Calculations on a short-circuited TiN(111)/Hf0.5Zr0.5O2(001)/TiN(111) capacitor with a polar Pca2_1 film and Ti-terminated electrodes (8 cation planes thick, ordered alloy, rock-salt TiN strained to fit the film, abrupt single-domain model, polarization counted from cubic fluorite, with 1/2 F added for each outermost cation at its top interface, polarized away from the top interface, at the interface that the polarization points away from) with r2SCAN+rVV10 (remark: not checked against measurements) yield an areal density of Hf(film)–Ti(electrode) contacts of 11.4 per nm², a shortest distance from a film hafnium atom to an electrode titanium atom of 3.07 Å, an average Hf(film)–Ti(electrode) bond length of 3.42 Å, an areal density of Zr(film)–Ti(electrode) contacts of 10.1 per nm², a shortest distance from a film zirconium atom to an electrode titanium atom of 3.10 Å and an average Zr(film)–Ti(electrode) bond length of 3.38 Å.